Formula, Space group, Case, Functional, Calculated energy band gap [eV], expt.
As2 Ga2 In1 P1, #44, -, GW (G0W0 from PBE), 0.89, -
SiSe2, I-42d, on the lattice of SiS2, GLLB-SC, 2.47, unstrained SiSe2 (phase not stated): band gap = 2.4 eV
Tl2TeCl6, Fm-3m, -, DFT-LDA, 2.13, -
In1 Ni1 Pd1 Sn1, #156, -, GGA-PBEsol, 0.00, -
Ge1 Se1, -, sheet, GGA-PBE, 1.13, -
Cr1 Hf1 N5 Ti3, #107, -, HSE, 0.00, -
wurtzite-derived ZnSiN2, -, at a pressure of 15 GPa, DFT-LDA, 4.13, -
Ag1 Pt1 Ru2, #156, +1.5% (0001) biaxial strain, WC, 0.00, -
Mg2Cd4S3Te3, P3m1, -, GLLB-SC, 1.14, -
YAlN2, R-3m, -, GGA-PBE, 0.72, -
Ag2 Ni1 Pd1, #47, +0.8% (010) biaxial strain, r²SCAN, 0.00, -
Ge5 Na1, #113, -, WC, 0.00, -
B1 In1 N2, #51, -, HSE06@PBE, 1.29, -
ordered Hf0.25Zr0.75S2, #111, at a pressure of 3 GPa, GGA-PBE, 0.94, -
Ge2 Sc2 Te5, #164, -, HSE, 1.02, -
Ca2 Mg1 O6 W1, #225, -, HSE, 4.09, -